formula & space group & method & remark & Ag$_2$CaNI–Ag$_2$CdNI mixing energy (P4/mmm endmembers as reference) [meV/atom] \\
\hline
Ag$_4$CaCdN$_2$I$_2$ & I4/mmm, #139 & DFT (PBEsol) & doubtful: the cell and its end members may not have kept one structure & -22.19 \\